{"compound": "zircon-type O4SiZr", "system": "N at the O position next to N at the O position (N_O–N_O), charge 0", "method": "r²SCAN", "remark": "such values missed their lab check, which had only other elements", "initial-state Zr 3d binding-energy shift from the perfect crystal (one atom 2.0 Å from the defect's centre) [eV]": -0.92, "initial-state Zr 3d binding-energy shift from the perfect crystal (one atom 2.7 Å from the defect's centre) [eV]": -0.13, "initial-state Zr 3d binding-energy shift from the perfect crystal (one atom 5.7 Å from the defect's centre) [eV]": 0.32}
{"compound": "bare Ru(0001)", "system": "band of the antisymmetric deformation of CH3 bonded to C (mixed with the bend of CH bonded to two C and Ru; the highest in wavenumber of 3 such; 7 modes per cell) at the reacting site after the step Cu(acac)2 → Cu(acac)* + acac*, 1.0 nm² cell", "method": "r2SCAN+rVV10", "remark": "the product may have lower forms", "share of the named motion in the band [%]": 68}
{"compound": "β-N4Si3", "system": "Pd at the Si position (Pd_Si), charge -1, spin 3/2, about Cs symmetry, nucleus: N with 3 Si at 1.75 Å, 2.94 Å from the atom with the most spin", "method": "HSE06", "remark": "the ground state is unsure", "net p spin on the atom (in its PAW sphere) [electrons]": 0.025}
{"compound": "h-BN-like ZnO with 25% Mn substitution on the cation sublattice, layers constrained to be planar", "system": "stress-free, one quasi-random Zn36Mn12O48 cell", "method": "PBEsol", "remark": "not checked against measurements; an electronic state is unsure; a structure has almost no gap, so the k-mesh may be too coarse; sensitive to the k-mesh or electronic state", "energy relative to the wurtzite phase [meV per formula unit]": 98.4}
{"compound": "Al3Ti", "space_group": "I4/mmm, #139", "system": "I bound to the Al vacancy, the lowest of the inequivalent Al sites, I next to 4 Ti and 8 Al, including the vacancy's formation, I taken from HI with release of H2, removed Al referred to the pure element", "method": "PBEsol on rescaled r2SCAN geometries", "remark": "not checked against measurements", "solution energy (without zero-point energy) [eV]": 1.69, "solution energy (with zero-point energy from r2SCAN) [eV]": 1.71}
{"compound": "amorphous ternary oxide containing indium and zinc in a mole ratio of 1 to 3", "system": "O atom (bonded to 1 In and 2 Zn; 3.81 Å from the defect) at two interstitial H from a split H2 (charge 0; as one H on metal and a hydroxyl; the metals nearest to either H are Zn at 1.6 Å, Zn at 2.3 Å, Zn at 2.4 Å, Zn at 2.4 Å and Zn at 2.6 Å)", "method": "HSE06 on r2SCAN geometries", "remark": "such values missed their lab check; a learned potential made the glass", "quadrupole coupling C_Q of ¹⁷O [MHz]": 2.57}
{"compound": "zinc-blende AsGa", "system": "Si at the Ga position next to N at the As position (Si_Ga–N_As), charge -1, Cs symmetry, local vibrational mode: the 3rd highest of 5", "method": "r²SCAN", "isotope shift of the harmonic wavenumber (¹⁵N in place of ¹⁴N at the defect's N) [cm-1]": -2.5, "isotope shift of the harmonic wavenumber (³⁰Si in place of ²⁸Si at the defect's Si) [cm-1]": -5.5}
{"compound": "amorphous ternary oxide containing indium and zinc in a mole ratio of 1 to 5", "system": "O atom (bonded to 4 Zn; 3.41 Å from the defect) at an O vacancy holding one H (charge +1; as H on metal; the missing O was bonded to 2 In and 2 Zn; nearest metals Zn at 2.0 Å, Zn at 2.0 Å, In at 2.2 Å, In at 2.9 Å and Zn at 3.2 Å)", "method": "LAK on r2SCAN geometries", "remark": "such values missed their lab check; a learned potential made the glass", "quadrupole coupling C_Q of ¹⁷O [MHz]": -2.69}
{"compound": "amorphous Al2SiO5 network", "system": "reaction Al-O + H2 → Al-H + H-O of one molecule with one Al-O bond, at one 1.87 Å bond picked as typical, with the attacked Al bonded to 5 O, and the leaving O to 4 Al at angles of 84°, 123° and 138° to the bond", "method": "r2SCAN on r2SCAN+rVV10 geometries", "remark": "the same calculation in r2SCAN+rVV10 missed its lab check on reaction energies; a learned potential made the glass; other bonds change too; the search is unsure in glasses with a metal", "reaction energy (from the free gas and the empty glass, negative if favourable) [eV]": 2.34}
{"compound": "amorphous indium gallium zinc oxide with an atomic ratio of In:Ga:Zn = 2:1:3", "system": "Zn atom (bonded to 4 O; 3.91 Å from the defect) at an O vacancy with one H 2.6 Å away (charge -1; as H on metal; the missing O was bonded to 3 In and 1 Zn; the metals nearest to the vacant site are In at 1.8 Å, Zn at 2.3 Å, In at 2.3 Å, In at 2.6 Å and Zn at 2.8 Å)", "method": "HSE06 on r2SCAN geometries", "remark": "such values missed their lab check; a learned potential made the glass; it may ionize in a larger cell; metals trap two of the electrons, and in HSE06 such forms are almost never as stable as charge +1", "quadrupole coupling C_Q of ⁶⁷Zn [MHz]": -16.5}
{"compound": "amorphous InGaZnO4 with 6.9 OH per nm²", "system": "reaction O-H* + ZnMe2 → O-ZnMe* + CH4 (first ligand exchange), 1.16 nm² cell", "method": "transition-state theory on rev-vdW-DF2//r2SCAN+rVV10", "remark": "r2SCAN+rVV10 missed its lab check on barriers; one patch of a glass that a learned potential made", "log10 of the rate of crossing the barrier in s⁻¹ (from the gas at 1 Torr, per free site, 100 °C)": 3.8, "log10 of the rate of crossing the barrier in s⁻¹ (from the gas at 1 Torr, per free site, 200 °C)": 3.2, "log10 of the rate of crossing the barrier in s⁻¹ (from the gas at 1 Torr, per free site, 300 °C)": 2.8, "log10 of the rate of crossing the barrier in s⁻¹ (from the gas at 1 Torr, per free site, 400 °C)": 2.6, "log10 of the rate constant of crossing the barrier in s⁻¹ (from the adsorbed state, 100 °C)": 6.4, "log10 of the rate constant of crossing the barrier in s⁻¹ (from the adsorbed state, 200 °C)": 7.8}
{"compound": "Ge on Ga's site with added H near the interface of Al2O3 on cation-terminated In0.5Ga0.5As(001)", "system": "3.6 Å into the In0.5Ga0.5As from interface 1, the upper cation-terminated (001) face of In0.5Ga0.5As against Al2O3", "method": "TASK", "remark": "one site in one model; shallow levels aren't counted; the passivant doesn't stay bonded at the defect; includes a wider rearrangement of the stack", "stable charge with the Fermi level at the VBM of In0.5Ga0.5As [e]": 2, "stable charge with the Fermi level at the CBM of In0.5Ga0.5As [e]": 0.00}
{"compound": "polar orthorhombic Hf0.5Zr0.5O2 (space group Pca2₁)", "system": "(011) film at +2% biaxial strain, one quasi-random Hf16Zr16O64 cell, uniform polarization reversal with oxygen crossing the cation planes, through Pbcm", "method": "HSE06 on r2SCAN+rVV10 geometries", "remark": "not checked against measurements", "switching barrier [meV per formula unit]": 181.7}
{"compound": "wurtzite AlN", "system": "Hf at the Al position (Hf_Al), charge -1, spin 1, about Cs symmetry, nucleus: Al with 4 N at 1.81 to 1.90 Å, 3.24 Å from the atom with the most spin, mean of 2 alike", "method": "PBEsol on HSE06 geometries", "remark": "the ground state is unsure", "net spin on the atom (in its Voronoi cell) [electrons]": 0.020}
{"compound": "hexagonal La2O3", "space_group": "P-3m1, #164", "system": "Zr at the La position next to N at the O position (Zr_La–N_O), charge +1, spin 1/2, on the O site with 6 La at a mean 2.73 Å, about C1 symmetry, nucleus: La with 6 O at 2.35 to 2.72 Å and 1 N at 2.76 Å, 2.76 Å from the atom with the most spin", "method": "r2SCAN on HSE06 geometries", "remark": "this charge is never the stable one; the isotropic part lacks core polarization", "isotropic ¹³⁹La hyperfine coupling a [MHz]": -12.6, "axial ¹³⁹La hyperfine coupling b (A∥ = a + 2b) [MHz]": 2.00}
{"compound": "cubic SrTiO3", "space_group": "Pm-3m", "system": "Zn on Ti's site", "method": "r²SCAN", "distance from the Zn atom to its nearest neighbour, O (charge 0) [Å]": 1.99, "displacement of the Zn atom from the lattice site (charge 0) [Å]": 0.07}
{"compound": "OH-terminated m-HfO2(-111) (terminal OH: 2.3 nm⁻², bridging OH: 2.3 nm⁻²)", "system": "O atom (in C6H15O3Ti; bonded to H and Ti, and to Hf of the surface) of the adsorbed product of the step O-Ti(OiPr)3* + H2O → O-Ti(OH)(OiPr)2* + iPrOH (earlier: Ti(OiPr)4 binds at O-H and loses OiPr as iPrOH), coverage 0.76 per nm²", "method": "PBEsol ΔSCF on r2SCAN+rVV10 geometries", "remark": "not checked against measurements; the product may have lower forms", "core-level O 1s binding-energy shift (relative to O bonded to 2 H in gaseous H2O) [eV]": -2.69}
{"compound": "shorted metal-ferroelectric-metal structure of Pca2_1 HfO2(001) with Ti-terminated TiN(111) as top and bottom electrodes", "system": "10 cation planes thick, rock-salt TiN strained to fit the film, abrupt single-domain model, polarization counted from cubic fluorite", "method": "RPBE on r2SCAN+rVV10 geometries", "remark": "the same calculation in HSE06 missed its lab check", "electron barrier (interface that the polarization points away from) [eV]": 1.09, "electron barrier (interface that the polarization points toward) [eV]": 1.18, "hole barrier (interface that the polarization points away from) [eV]": 3.47, "hole barrier (interface that the polarization points toward) [eV]": 3.38}
{"compound": "the reaction HCOOH* → HCO* + OH* on Ir(211) precovered with 1.6 (Cp) per nm²", "system": "1.82 nm² cell", "method": "rev-vdW-DF2", "remark": "this method missed its lab check on clean surfaces' barriers; any barrier to entering the layer is left out", "energy of the transition state relative to the gas-phase reactant [eV]": -0.64}
{"compound": "α-cristobalite SiO2(101) with 4.9 single silanols per nm²", "system": "reaction O-Fe(acac)2* + H2O → O-Fe(OH)(acac)* + Hacac (co-reactant's ligand exchange; following O-H* + Fe(acac)3 → O-Fe(acac)2* + Hacac; the grafted Fe is bonded to one O of the surface), 1.63 nm² cell", "method": "r2SCAN+rVV10", "Fe-O distance at the transition state (a bond that the reaction forms) [Å]": 2.04, "H-O distance at the transition state (a bond that the reaction forms, shorter of two) [Å]": 1.10, "H-O distance at the transition state (a bond that the reaction forms, longer of two) [Å]": 1.16, "O-H distance at the transition state (a bond that the reaction breaks, shorter of two) [Å]": 1.28, "O-H distance at the transition state (a bond that the reaction breaks, longer of two) [Å]": 1.33, "Fe-O distance at the transition state (a bond that the reaction breaks, shorter of two) [Å]": 2.03}
{"compound": "Al2SbAs", "space_group": "P-4m2", "system": "Mn on Al's site, an ordered alloy", "method": "DD-RSH-CAM", "remark": "spin-orbit coupling matters here, and is left out; less sure for a partly filled d or f shell; this method missed its lab check", "transition level above valence band (0/-1) [eV]": 0.40, "transition level below conduction band (0/-1) [eV]": 1.03}
{"compound": "the reaction Si2H6* → SiH3SiH2* + H* on Si-terminated CoSi2(111) precovered with 2.7 (Cp) per nm²", "system": "1.49 nm² cell", "method": "RPBE//rev-vdW-DF2", "remark": "the barrier may be far too high, as the path may not begin at the reactant's lowest pose; the layer rearranges into a higher form than its reference, and a lower one may exist; the search may have missed a lower arrangement of the layer; DFT didn't follow the whole path; the reactant is unbound in this method, so this means little", "activation barrier from the adsorbed reactant [eV]": 0.68}
{"compound": "aqueous cleavage of the Sn-O bond of Sn(OH)3-OZn(OH)(H2O)2 (a cluster model of an oxide of In, Ga, Zn or Sn, such as IGZO or ITO) by H2O2 (keeping its O-O bond)", "system": "3 further explicit waters, etchant at 1 mol/L, a path on which the metal first binds the new group", "method": "ωB97M-V/C-PCM//B3LYP-D4", "remark": "this method missed its lab check; includes the metal's uptake of water; the metal may hold too few waters; forms with a further bridge, which can be much lower, were left out", "Gibbs energy of the product complex relative to the separated reactants (25 °C) [kJ/mol]": -76.4}
{"compound": "initially bare Cu(111), then modified (added O: 9.1 per nm²)", "system": "recoil ejection of Cu from the surface, kick along the outward normal to the Cu atom, which has 6 Cu-Cu and 2 Cu-O bonds to the surface and lies 0.75 Å below the highest atom, 0.66 nm² cell at 0 K, one trajectory after a recoil of 7.825 eV", "method": "r2SCAN molecular dynamics", "remark": "may be off, as the trajectory didn't conserve energy well", "kinetic energy of the Cu along the normal (at 108.06 fs) [eV]": 1.37, "kinetic energy of the Cu along the normal (at 135.06 fs) [eV]": 1.11, "kinetic energy of the Cu along the normal (at 162.06 fs) [eV]": 1.00}